Calculated properties

Compound  System  Theory  Remark  Adsorption energy before reaction (negative if bound) [eV]  Reaction energy (from the separated reactants to the separated products) [eV]  Reaction energy (from the separated reactants to the adsorbed products, before desorption) [eV]  Desorption energy of the gaseous product [eV]
low-cristobalite SiO2(101) carrying 4.9 single (Q³) SiOH groups per 100 Å²  reaction Zn-O-H* + GaMe3 → Zn-O-GaMe2* + CH4 (next cycle's ligand exchange; following O-H* + ZnMe2 → O-ZnMe* + CH4 and then O-ZnMe* + H2O → O-Zn(OH)* + CH4; the grafted Zn is bonded to one O and one OH of the surface), simulation cell of area 1.63 nm²  r2SCAN+rVV10  not checked against measurements  -1.13  -1.29  -1.40  0.11